First-principles data

Calculations on orthorhombic KNaRuO4 (No. 52) with r²SCAN yield a mass that the first step gives off as O2 of 2.5 %.